Relaxed structures from a DFT study of interstitial Zn at the As core of the 90° Shockley partial in AlAs (F-43m)

They can include metastable forms and reference structures, such as a clean host or a free molecule. Learned potentials proposed many of the starting structures, and made any amorphous part.

The defect in the dipole's cell (Al288As288Zn, charge -2), relaxed in r2SCAN:
577
Lattice="19.6482 -19.728 0.0167 22.0094 19.728 -0.0284 0 0 16.0645" pbc="T T T"
As 20.437 -16.857 0.038
Al 22.731 -16.021 0.03
As 15.678 -13.571 0.022
As 22.632 -13.557 0.018
Al 18.002 -12.746 0.022
As 10.987 -10.263 0.017
As 17.98 -10.278 0.015
As 24.9 -10.241 0.003
Al 20.304 -9.454 0.011
Al 13.327 -9.441 0.006
As 20.35 -6.989 0.011
As 27.239 -6.986 -0.001
Al 15.72 -6.158 0.006
Al 22.672 -6.156 0.007
Al 29.552 -6.196 0.011
Al 8.625 -6.126 0.019
As 8.54 -3.669 0.025
As 15.851 -3.7 0
As 22.811 -3.693 0.005
As 29.617 -3.735 0.002
Al 3.853 -2.861 0.02
Al 18.207 -2.875 0.007
Al 25.143 -2.856 -0.003
As 18.559 -0.43 -0.001
As 38.319 -0.437 -0.005
Al 7.963 0.41 0.044
Al 20.872 0.423 -0.006
As 35.466 2.841 0.024
As 21.173 2.875 -0.005
Al 23.5 3.719 -0.011
Al 30.619 3.654 0.013
Al 37.802 3.688 0.017
Al 16.676 3.767 -0.003
As 30.637 6.137 -0.004
As 16.747 6.208 -0.004
As 23.623 6.176 -0.006
Al 19.045 7.004 -0.006
Al 25.952 7 -0.008
Al 32.98 6.977 -0.012
As 12.154 9.448 -0.012
As 19.074 9.45 -0.008
As 26.001 9.461 -0.006
Al 14.468 10.22 -0.002
Al 21.375 10.28 -0.008
Al 28.328 10.288 -0.004
As 14.456 12.657 0.013
As 21.35 12.732 -0.011
As 28.313 12.751 -0.008
Al 23.654 13.566 -0.009
As 23.561 16.02 -0.012
Al 18.931 16.83 -0.017
Al 31.949 -3.032 0.118
As 3.507 -0.413 0.091
Al 1.177 0.418 0.053
Al 13.969 0.623 0.259
As 32.512 -0.635 0.494
Al 11.652 0.616 1.371
As 34.742 -0.634 1.677
As 12.267 -3.584 1.865
Al 24.358 0.43 1.938
As 10.962 2.941 1.926
As 16.954 -16.908 2.042
Al 19.259 -16.044 2.046
As 19.158 -13.58 2.03
As 26.068 -13.511 1.996
Al 14.464 -12.795 2.032
Al 21.471 -12.745 2.025
As 14.473 -10.304 2.022
As 21.452 -10.282 2.018
As 28.34 -10.253 1.999
Al 16.807 -9.468 2.025
Al 30.651 -9.485 2.011
Al 9.831 -9.407 2.034
Al 23.761 -9.439 2.016
As 16.858 -6.994 2.026
As 23.806 -6.981 2.013
As 30.647 -7.047 2.02
As 9.851 -6.913 2.027
Al 19.195 -6.17 2.018
Al 26.12 -6.156 2.008
Al 12.199 -6.071 1.959
As 5.063 -3.671 2.035
As 19.332 -3.705 2.021
As 26.239 -3.696 2.008
Al 35.203 -3.057 1.987
Al 21.673 -2.863 2.005
Al 28.558 -2.883 2.02
Al 14.703 -2.824 1.991
As 22.004 -0.411 1.988
As 28.871 -0.426 1.978
Al 17.528 0.409 2.034
As 4.237 2.873 2.012
As 17.753 2.871 2.005
As 24.663 2.883 1.98
Al 34.121 3.601 2.005
Al 20.054 3.707 2.007
Al 27.023 3.698 1.972
Al 6.493 3.767 1.97
Al 13.228 3.803 1.971
As 34.124 6.094 1.993
As 13.292 6.24 2.001
As 20.171 6.165 2.005
As 27.123 6.167 1.989
Al 8.715 7.032 1.961
Al 15.601 6.996 2.007
Al 22.481 7 2.004
Al 29.467 6.985 2.007
As 15.616 9.437 2.012
As 22.527 9.459 2.003
As 29.51 9.465 2.003
Al 17.917 10.248 2
Al 24.843 10.292 2.003
As 17.894 12.691 1.991
As 24.829 12.752 2.002
Al 20.182 13.543 1.993
Al 27.148 13.595 2.005
As 20.086 15.988 1.985
Al 22.363 16.843 1.987
As 22.053 19.292 1.99
Al 32.966 -6.334 2.064
As 32.958 -3.923 2.121
Al 7.383 -2.79 2.067
As 15.26 -0.427 2.066
Al 39.352 0.349 2.074
Al 4.694 0.429 2.072
As 31.696 2.833 2.062
As 7.07 -0.339 2.187
Al 31.172 0.414 2.225
As 11.794 -0.391 3.678
Al 11.21 -2.765 3.933
Al 27.694 0.448 3.947
As 20.447 -16.867 4.037
Al 22.742 -16.023 4.037
As 15.611 -13.693 4.032
As 22.634 -13.562 4.028
Al 17.945 -12.81 4.032
Al 24.932 -12.72 4.019
As 10.986 -10.291 4.038
As 17.955 -10.331 4.025
As 24.906 -10.261 4.019
Al 20.28 -9.483 4.023
Al 13.312 -9.427 4.021
Al 27.211 -9.436 4.01
As 20.338 -7.015 4.019
As 27.239 -6.982 4.018
As 13.34 -6.931 3.998
Al 22.656 -6.166 4.015
Al 29.552 -6.186 4.028
Al 15.697 -6.138 4.03
Al 8.695 -6.014 4.038
As 36.364 -3.803 4.002
As 15.801 -3.668 4.039
As 22.79 -3.706 4.009
As 29.629 -3.728 4.034
As 8.732 -3.498 4.045
Al 3.821 -2.874 4.03
Al 18.181 -2.861 4.023
Al 25.11 -2.864 4.004
As 38.099 -0.461 3.952
As 3.492 -0.421 4.022
As 25.384 -0.408 3.974
Al 34.545 0.348 3.989
Al 1.166 0.403 4.009
Al 14.085 0.392 4.04
Al 20.891 0.418 4.022
As 35.244 2.737 4.008
As 14.316 2.867 3.965
As 21.19 2.872 4.008
As 28.138 2.884 4.006
As 7.566 3.021 4.004
Al 37.688 3.524 4.008
Al 16.613 3.691 4.005
Al 23.518 3.71 3.999
Al 9.864 3.796 3.956
As 9.858 6.242 3.96
As 16.717 6.15 4.014
As 23.64 6.173 4.005
As 30.607 6.152 4.035
Al 32.966 6.94 4.021
Al 12.155 7.031 4.003
Al 19.021 6.975 4.012
Al 25.969 7.005 4.004
As 19.058 9.429 4.011
As 12.154 9.466 4.006
As 26.024 9.476 4.007
Al 14.472 10.22 4.03
Al 21.361 10.267 4.01
Al 28.354 10.323 4.013
As 21.334 12.721 4.006
As 28.372 12.807 4.007
Al 16.749 13.492 4.002
Al 23.638 13.556 4.006
As 23.534 16.008 3.999
Al 18.962 16.897 3.985
Al 31.937 -2.93 4.105
As 18.555 -0.416 4.079
Al 30.524 3.683 4.067
As 14.465 12.648 4.055
As 32.195 -0.471 4.219
Al 8.071 0.626 4.279
Al 10.383 0.615 5.389
Al 39.351 0.33 5.882
As 10.982 2.951 5.941
As 16.936 -16.927 6.032
Al 19.246 -16.061 6.032
As 19.149 -13.594 6.036
As 26.066 -13.512 6.039
Al 14.45 -12.815 6.032
Al 21.463 -12.756 6.032
As 14.466 -10.321 6.02
As 21.441 -10.292 6.03
As 28.347 -10.254 6.013
Al 16.801 -9.484 6.028
Al 30.657 -9.465 6.026
Al 9.828 -9.415 6.044
Al 23.749 -9.447 6.02
As 16.858 -7.013 6.022
As 23.785 -6.989 6.023
As 30.663 -7.026 6.034
As 9.848 -6.92 6.042
Al 19.192 -6.182 6.024
Al 26.097 -6.164 6.019
Al 12.195 -6.075 6.025
As 5.035 -3.702 6.029
As 19.328 -3.721 6.019
As 26.195 -3.706 6.017
As 12.256 -3.584 6.025
Al 35.287 -3.006 6.048
Al 21.665 -2.876 6.016
Al 28.503 -2.882 6.02
Al 7.343 -2.809 6.034
As 35.487 -0.592 6.019
As 21.993 -0.427 6.02
As 28.7 -0.42 5.963
Al 24.303 0.436 5.998
As 4.222 2.877 6.033
As 17.732 2.862 6.018
As 24.642 2.885 6.018
Al 34.109 3.548 6.048
Al 13.267 3.74 5.981
Al 20.048 3.69 6.014
Al 26.989 3.716 6.022
Al 6.49 3.765 6.035
As 34.114 6.055 6.039
As 13.29 6.193 5.998
As 20.168 6.152 6.017
As 27.11 6.179 6.024
Al 8.718 7.027 5.977
Al 15.593 6.984 6.024
Al 22.481 6.986 6.014
Al 29.454 6.991 6.048
As 15.614 9.429 6.039
As 22.523 9.446 6.015
As 29.504 9.469 6.029
Al 17.915 10.249 6.02
Al 24.839 10.277 6.016
As 17.892 12.694 6.02
As 24.817 12.736 6.012
Al 20.181 13.548 6.015
Al 27.134 13.572 6.01
As 20.084 15.994 6.001
Al 22.364 16.848 6.008
As 22.085 19.303 5.994
Al 32.971 -6.243 6.067
As 32.986 -3.806 6.113
Al 14.664 -2.801 6.066
As 6.78 -0.409 6.105
Al 4.509 0.415 6.068
Al 17.361 0.414 6.074
Al 31.005 0.398 6.134
As 31.66 2.807 6.097
As 14.979 -0.352 6.189
As 10.242 -0.405 7.68
Zn 33.829 -0.422 7.711
Al 10.852 -2.788 7.939
As 20.428 -16.867 8.046
Al 22.723 -16.031 8.049
As 15.663 -13.591 8.045
As 22.624 -13.569 8.041
Al 17.99 -12.76 8.044
Al 24.911 -12.704 8.032
As 17.969 -10.292 8.042
As 24.884 -10.259 8.031
Al 13.317 -9.46 8.031
Al 20.291 -9.464 8.038
Al 27.193 -9.464 8.02
As 13.367 -6.98 8.009
As 20.332 -7.001 8.038
As 27.194 -7.023 8.026
Al 29.499 -6.254 8.035
Al 15.714 -6.167 8.032
Al 22.651 -6.167 8.033
As 29.509 -3.826 8.03
As 15.848 -3.707 8.029
As 22.769 -3.707 8.033
Al 3.847 -2.863 8.048
Al 18.205 -2.882 8.033
Al 25.087 -2.865 8.023
As 18.56 -0.437 8.026
As 25.357 -0.41 8.024
Al 20.873 0.416 8.017
Al 27.672 0.436 7.992
As 35.455 2.776 8.024
As 7.632 2.886 8.014
As 21.175 2.868 8.028
As 28.127 2.872 8.041
As 14.399 3.02 8.016
Al 23.502 3.709 8.031
Al 37.782 3.67 8.011
Al 9.883 3.782 7.954
Al 16.682 3.761 8.029
As 9.855 6.227 7.981
As 16.752 6.202 8.032
As 23.625 6.169 8.029
Al 32.96 6.937 8.044
Al 12.161 7.006 8.004
Al 19.049 7.003 8.027
Al 25.953 6.994 8.037
As 12.159 9.448 8.007
As 19.075 9.451 8.029
As 25.999 9.457 8.031
Al 14.462 10.25 8.041
Al 21.376 10.279 8.025
Al 28.327 10.283 8.04
As 21.347 12.732 8.023
As 28.311 12.747 8.027
Al 16.754 13.488 8.042
Al 23.651 13.566 8.022
As 23.554 16.02 8.017
Al 18.96 16.81 8.032
As 10.98 -10.293 8.056
Al 8.622 -6.127 8.052
As 36.352 -3.809 8.083
As 8.537 -3.67 8.054
Al 31.788 -3.052 8.108
As 38.53 -0.454 8.053
As 3.496 -0.415 8.115
Al 1.161 0.409 8.056
Al 7.954 0.409 8.071
Al 36.272 0.389 8.143
Al 30.516 3.648 8.107
As 30.606 6.128 8.067
As 14.448 12.695 8.069
As 31.615 -0.643 8.225
Al 13.973 0.621 8.287
Al 11.653 0.615 9.398
As 12.267 -3.587 9.893
As 26.068 -13.515 10.023
Al 21.481 -12.743 10.049
As 14.47 -10.303 10.048
As 21.447 -10.283 10.046
As 28.346 -10.257 10.024
Al 30.665 -9.491 10.032
Al 23.753 -9.449 10.044
As 30.665 -7.056 10.027
As 23.78 -6.994 10.042
Al 19.189 -6.173 10.049
Al 26.09 -6.181 10.036
Al 12.199 -6.074 9.986
As 26.17 -3.722 10.033
Al 21.654 -2.87 10.044
Al 28.474 -2.914 10.032
Al 14.705 -2.826 10.021
As 34.905 -0.482 10.01
As 28.677 -0.446 10.018
Al 24.264 0.437 10.033
As 4.23 2.873 10.038
As 10.963 2.941 9.956
As 17.755 2.864 10.038
As 24.643 2.883 10.047
Al 34.207 3.522 10.048
Al 20.055 3.701 10.042
Al 6.491 3.764 9.998
Al 13.228 3.805 10.002
As 34.138 6.041 10.035
As 13.292 6.243 10.031
As 20.172 6.159 10.036
Al 8.717 7.029 9.988
Al 15.6 7 10.036
Al 22.481 6.997 10.038
As 15.617 9.443 10.042
As 22.528 9.457 10.036
Al 17.92 10.248 10.041
Al 24.842 10.294 10.038
As 17.902 12.692 10.049
As 24.829 12.755 10.034
Al 20.19 13.539 10.038
Al 27.147 13.598 10.037
As 20.103 15.989 10.044
Al 22.382 16.84 10.034
As 16.979 -16.861 10.057
Al 19.289 -16.027 10.058
As 19.171 -13.567 10.053
Al 14.465 -12.793 10.057
Al 16.806 -9.467 10.052
Al 9.829 -9.41 10.065
As 16.852 -6.994 10.056
As 9.85 -6.915 10.056
Al 32.949 -6.204 10.093
As 5.061 -3.667 10.065
As 19.317 -3.709 10.056
As 32.93 -3.748 10.149
Al 35.225 -2.892 10.058
Al 7.382 -2.788 10.096
As 15.262 -0.428 10.097
As 21.939 -0.416 10.053
Al 4.685 0.429 10.097
Al 17.533 0.403 10.067
Al 39.486 0.427 10.082
As 31.738 2.754 10.105
Al 27.004 3.702 10.063
As 27.114 6.169 10.051
Al 29.464 6.97 10.079
As 29.509 9.455 10.051
As 22.13 19.298 10.06
As 7.064 -0.337 10.216
Al 30.985 0.386 10.331
As 11.795 -0.391 11.706
Al 36.021 0.427 11.935
Al 24.929 -12.736 12.049
As 24.889 -10.283 12.048
Al 27.193 -9.481 12.036
Al 13.316 -9.418 12.048
As 27.193 -7.042 12.04
As 13.341 -6.925 12.028
Al 29.511 -6.316 12.034
As 29.507 -3.9 12.009
Al 25.091 -2.877 12.044
Al 11.212 -2.765 11.962
As 25.339 -0.42 12.049
Al 27.639 0.418 11.998
As 14.314 2.867 11.996
As 35.494 2.854 12.048
As 7.563 3.023 12.036
Al 16.611 3.688 12.035
Al 37.817 3.703 12.038
Al 9.862 3.798 11.986
As 16.716 6.147 12.04
As 9.858 6.245 11.992
As 23.633 6.18 12.046
Al 32.987 6.94 12.041
Al 12.156 7.035 12.035
Al 19.021 6.969 12.043
Al 25.96 7.016 12.048
As 19.063 9.421 12.044
As 12.155 9.472 12.039
As 26.022 9.485 12.044
Al 14.468 10.244 12.046
Al 21.364 10.265 12.044
Al 28.353 10.331 12.047
As 21.344 12.72 12.045
As 28.373 12.814 12.039
Al 16.746 13.518 12.045
Al 23.646 13.557 12.042
As 23.547 16.012 12.043
Al 18.943 16.846 12.037
As 20.449 -16.853 12.073
Al 22.748 -16.022 12.069
As 15.687 -13.564 12.063
As 22.632 -13.564 12.059
Al 18.01 -12.743 12.061
As 10.991 -10.289 12.064
As 17.982 -10.281 12.057
Al 20.302 -9.459 12.055
As 20.342 -6.998 12.054
Al 22.657 -6.164 12.05
Al 15.699 -6.134 12.063
Al 8.697 -6.01 12.066
As 36.332 -3.762 12.059
As 15.799 -3.666 12.074
As 22.775 -3.706 12.051
As 8.734 -3.494 12.074
Al 3.833 -2.87 12.069
Al 18.179 -2.861 12.064
As 3.515 -0.416 12.072
As 18.539 -0.416 12.128
As 38.342 -0.42 12.053
Al 1.204 0.427 12.077
Al 14.086 0.391 12.071
Al 20.868 0.42 12.089
As 28.187 2.844 12.065
As 21.18 2.872 12.053
Al 30.623 3.598 12.124
Al 23.503 3.718 12.05
As 30.639 6.094 12.087
As 14.457 12.684 12.057
Al 31.737 -3.023 12.179
Al 8.071 0.628 12.307
As 31.217 -0.609 12.675
Al 10.385 0.616 13.418
As 28.931 -0.598 13.814
As 34.945 -0.448 13.914
As 28.344 -10.26 14.048
As 26.18 -3.745 14.049
Al 28.499 -3.016 14.016
Al 35.179 -2.919 14.038
As 10.979 2.953 13.973
Al 13.264 3.742 14.013
Al 27.011 3.714 14.04
As 13.287 6.196 14.031
Al 8.717 7.023 14.013
Al 15.592 6.985 14.046
Al 22.473 6.992 14.049
As 15.613 9.43 14.049
As 22.524 9.45 14.049
Al 17.917 10.244 14.046
Al 24.838 10.284 14.049
As 17.899 12.691 14.04
As 24.822 12.741 14.047
Al 20.186 13.549 14.048
Al 27.138 13.577 14.042
As 20.094 16.005 14.043
As 16.975 -16.855 14.088
Al 19.289 -16.027 14.086
As 19.171 -13.565 14.075
As 26.064 -13.513 14.074
Al 14.514 -12.735 14.071
Al 21.482 -12.743 14.071
As 14.494 -10.261 14.056
As 21.449 -10.282 14.065
Al 23.756 -9.45 14.055
Al 30.655 -9.478 14.067
Al 9.831 -9.406 14.067
Al 16.828 -9.449 14.066
As 16.872 -6.985 14.059
As 23.785 -6.996 14.058
As 30.655 -7.04 14.067
As 9.849 -6.914 14.07
Al 32.966 -6.275 14.088
Al 19.206 -6.166 14.064
Al 26.098 -6.197 14.053
Al 12.197 -6.071 14.057
As 32.947 -3.839 14.117
As 5.043 -3.698 14.065
As 19.338 -3.708 14.061
As 12.256 -3.582 14.057
Al 21.676 -2.868 14.066
Al 7.351 -2.807 14.069
Al 14.663 -2.8 14.101
As 6.793 -0.406 14.143
As 22.006 -0.419 14.078
Al 4.526 0.422 14.115
Al 17.347 0.417 14.117
Al 24.321 0.442 14.07
Al 39.422 0.422 14.065
As 31.955 2.828 14.136
As 4.22 2.881 14.072
As 17.723 2.864 14.053
As 24.655 2.892 14.054
Al 20.036 3.694 14.052
Al 34.297 3.688 14.071
Al 6.49 3.765 14.071
As 20.162 6.153 14.051
As 27.118 6.179 14.052
As 34.196 6.158 14.053
Al 29.465 6.989 14.062
As 29.509 9.469 14.052
Al 22.377 16.853 14.05
As 22.11 19.314 14.058
As 14.969 -0.35 14.225
Al 32.682 0.442 14.328
As 10.248 -0.404 15.711
Al 36.012 0.411 15.932
As 13.372 -6.965 16.046
As 36.326 -3.795 16.024
Al 10.854 -2.786 15.973
As 25.563 -0.407 15.996
Al 27.961 0.428 15.964
As 7.632 2.886 16.05
As 28.222 2.876 16.015
As 14.395 3.022 16.048
Al 9.882 3.782 15.989
As 9.853 6.227 16.018
Al 12.158 7.006 16.042
Al 16.746 13.488 16.042
Al 24.92 -12.691 16.07
Al 27.212 -9.439 16.056
